When a surface W atom (bonded to O and 10 W, and to O of the adsorbate; 1.0 Å below the adsorbate-free surface's top heavy atom; one of 2 alike) beside the adsorbed product of the step MoO2Cl2 → MoO2Cl* + Cl* on W(110)-(2×1) with 0.5 ML of O in threefold hollow sites (adsorbed at a surface density of 0.88 × 10¹⁴ per cm²) is calculated with RPBE ΔSCF on r2SCAN+rVV10 geometries (remark: its lab check passed, but had no case like this; the product may have lower forms), the W 4f7/2 BE (vs. E$_{F}$, one-point calibration to experiment) is 31.76 eV and the W 4f7/2 binding energy shift relative to the substrate peak is 0.37 eV.